First-principles data

## BaSrIn (F-43m), (110) surface plane, film 11.5 angstroms in thickness
r²SCAN+SOC results
density of states within about 0.2 eV of the Fermi level: 1.487 states/eV per atom

## RuPdAs (F-43m)
DFT-PBEsol results
density of states within about 0.2 eV of the Fermi level: 0.446 states/eV per atom
mean Fermi velocity: 6.448 10⁵ m/s
shear modulus (Hill average): 77.89 GPa
Young's modulus (Hill average): 207.1 GPa
elastic constant C11: 346.3 GPa
elastic constant C12: 129.8 GPa

## La6Co2Pd (P-31m), (11-20) surface, 13.9 Å film
DFT-HSE06 results
density of states within about 0.2 eV of the Fermi level: 0.784 states/eV per atom

## Ti2Ir3Sn2 (R3m)
DFT-r2SCAN results
density of states within about 0.2 eV of the Fermi level: 1.040 states/eV per atom

## MgIn6Sn2 (P-3m1), (11-20) surface, 10.3 Å film
mTASK results
remark: doubtful
density of states within about 0.2 eV of the Fermi level: 0.300 states/eV per atom

## Sr2AuCu (P2_1/m)
DFT-HSE06 results
density of states within about 0.2 eV of the Fermi level: 0.481 states/eV per atom

## LuAlSi (Cmcm), (100) surface plane, film 7.9 angstroms in thickness
DFT-PBEsol results
remark: doubtful
density of states within about 0.2 eV of the Fermi level: 0.464 states/eV per atom

## CaNiSb2 (P4/nmm), (100) surface plane, film 4.3 angstroms in thickness
DFT (LDA) results
remark: doubtful
density of states within about 0.2 eV of the Fermi level: 0.686 states/eV per atom